Computed values

compound, system, method, remark, result
Ag diffusion along the coincidence interface of Cu(111) with β-Si3N4(0001), "9:1 surface unit cells, twist angle 0°, in-plane strain in Si3N4 of -0.3% and -0.3%", PBEsol, the same calculation in r2SCAN missed its lab check; an idealized interface; may depend on the cell's width, "minimum activation energy over directions, referenced to bulk diffusion -0.23 eV; minimum Qgb plus segregation energy, relative to lattice diffusion -0.50 eV"
O interface diffusion at the Mo(110) ∥ TiN(111) CSL interface (Ti termination), "14:13 surface unit cells, twist angle 0.8°, in-plane strain in TiN of 0.2% and -2.7%", RPBE, "the same calculation in r2SCAN missed its lab check; an idealized interface; the path in the bulk is nearly flat, and its top is unsure", "minimum activation energy over directions, referenced to bulk diffusion 1.45 eV"
Ru GB diffusion in fcc Ir (along the Σ7 (321)[-111] symmetric tilt GB), -, PBEsol, the same calculation in r2SCAN missed its lab check; not relaxed in its magnetic state, "minimum activation energy over directions, referenced to bulk diffusion -1.81 eV; minimum Qgb plus segregation energy, relative to lattice diffusion -1.84 eV"
Si self-diffusion along the Σ9 (221)[1-10] symmetric tilt grain boundary in diamond-cubic Si, charge 0, r²SCAN, not checked against measurements; not relaxed in its magnetic state, "minimum activation energy over directions, referenced to bulk diffusion -0.91 eV"
Cl diffusion along the Σ5 (210)[001] symmetric tilt grain boundary in fcc Cu, -, RPBE, the same calculation in r2SCAN missed its lab check; may depend on the cell's width, "minimum activation energy over directions, referenced to bulk diffusion -0.38 eV; minimum Qgb plus segregation energy, relative to lattice diffusion -1.58 eV"
O diffusion along the Σ3 (111)[1-10] symmetric tilt grain boundary in bcc Mo, -, r²SCAN, "this method missed its lab check; the path in the bulk is nearly flat, and its top is unsure", "minimum activation energy over directions, referenced to bulk diffusion 1.62 eV; minimum Qgb plus segregation energy, relative to lattice diffusion -1.05 eV"
W diffusion along the (11-23)[1-100] symmetric tilt grain boundary in hcp Ru, -, r²SCAN, this method missed its lab check; may depend on the cell's width, "minimum activation energy over directions, referenced to bulk diffusion -2.51 eV; minimum Qgb plus segregation energy, relative to lattice diffusion -2.81 eV"
grain boundary diffusion of Cl along the Σ3(112)[1-10] symmetric tilt boundary of fcc Rh, -, PBEsol, the same calculation in r2SCAN missed its lab check; may depend on the cell's width, "minimum activation energy over directions, referenced to bulk diffusion -1.85 eV; minimum Qgb plus segregation energy, relative to lattice diffusion -2.94 eV"
diffusive transport of fluorine along the Ir(111)/TiN(111) coincidence interface (TiN terminated by Ti), "16:13 surface unit cells, twist angle 13.9°, in-plane strain in TiN of 0.8% and 0.8%", r²SCAN, "this method missed its lab check; an idealized interface; metastable, as the host can rebuild around the defect", "minimum activation energy over directions, referenced to bulk diffusion -0.72 eV; minimum Qgb plus segregation energy, relative to lattice diffusion -3.73 eV"